Calculated properties

Zr2AlIn in I4/mmm, no. 139 by GGA-PBEsol => resistivity ρ at 300 K 21.7 μΩ-cm